Computed values

| Crystal | Symmetry | System | Method | Remark | Relative energy E$_{rel}$ (reference: I$\bar{4}$2m ordering) [meV atom⁻¹] |
|---|---|---|---|---|---|
| monoclinic In$_{2}$CuNaSe$_{4}$ | C2, No. 5 | - | vdW-DF-C09 | - | -4.965 |
| MgCu2GeTe4 | Pmm2 | - | PET-OMat-S (machine-learned potential) | - | 17.80 |
| orthorhombic copper cadmium germanium selenide (Cu$_{2}$CdGeSe$_{4}$) | Aem2, No. 39 | - | DFT-r2SCAN | - | 20.04 |
| MgHgZn2Te4 | Aem2 | - | DFT-HSE06 | - | -1.824 |
| orthorhombic SnIn$_{2}$ZnSb$_{4}$ | Amm2, No. 38 | - | SCAN | doubtful: it includes the strain energy of another functional's geometry | 11.70 |
| Ga2AlTe4 | Aem2 | - | rVV10 | doubtful: it includes the strain energy of another functional's geometry | 18.84 |
| Cs4SrCaMg2Bi4 | C2 | - | DFT-r2SCAN | - | 0.080 |
| triclinic Ag$_{2}$MgGeTe$_{4}$ | P1, No. 1 | - | DFT-PBEsol | - | 0.993 |
| triclinic AlZn$_{2}$NaSe$_{4}$ | P1, No. 1 | - | DFT-HSE06 | doubtful: it includes the strain energy of another functional's geometry | 27.89 |
| tetragonal PbCdTl$_{2}$S$_{4}$ | P4$_{2}$/mcm, No. 132 | - | DFT-HSE06 | doubtful: it includes the strain energy of another functional's geometry | 117.9 |
| orthorhombic AlInCu$_{2}$Se$_{4}$ | Ama2, No. 40 | - | WC | doubtful: it includes the strain energy of another functional's geometry | 30.45 |
| orthorhombic Zn$_{2}$BeMgSe$_{4}$ | Aem2, No. 39 | - | PBE0 | doubtful: it includes the strain energy of another functional's geometry | 8.011 |
| triclinic HgBeGe$_{2}$As$_{4}$ | P1, No. 1 | - | DFT-r2SCAN | - | 12.18 |
| orthorhombic HgCd$_{3}$Te$_{4}$ | Pmm2, No. 25 | - | PET-OMat-S (machine-learned potential) | - | -0.411 |
| orthorhombic ScCd$_{2}$CuTe$_{4}$ | Aem2, No. 39 | - | B3PW91 | doubtful: it includes the strain energy of another functional's geometry | 7.256 |
| orthorhombic ZnHg$_{3}$Te$_{4}$ | Pmm2, No. 25 | - | SCAN+rVV10 | doubtful: it includes the strain energy of another functional's geometry | 1.858 |
| Ag2CdSiTe4 | Ama2 | - | DFT (LDA) | doubtful: it includes the strain energy of another functional's geometry | 78.68 |
| orthorhombic SnGa$_{4}$Sb$_{2}$Te | Fmm2, No. 42 | Fmm2 order | DFT-PBEsol | - | 13.16 |
| orthorhombic Ga$_{2}$MgGeN$_{4}$ | Amm2, No. 38 | - | RPA@r2SCAN | - | 114.0 |
| orthorhombic TiLi$_{2}$Ag$_{2}$S$_{4}$ | Aem2, No. 39 | - | DFT-r2SCAN | doubtful: it includes the strain energy of another functional's geometry | -19.30 |
| orthorhombic AZTS (Ag$_{2}$ZnSnS$_{4}$) | Ama2, No. 40 | - | DFT-r2SCAN | doubtful: it includes the strain energy of another functional's geometry | 13.16 |
| orthorhombic AlCd$_{2}$AgSe$_{4}$ | Pmm2, No. 25 | - | DFT (LDA) | doubtful: it includes the strain energy of another functional's geometry | 54.60 |
| monoclinic Al$_{4}$AsSb$_{3}$ | Pc, No. 7 | - | DFT-HSE06 | - | 4.107 |
| orthorhombic CZGeSe (Cu$_{2}$ZnGeSe$_{4}$) | Aem2, No. 39 | - | DFT-HSE06 | doubtful: it includes the strain energy of another functional's geometry | 2.573 |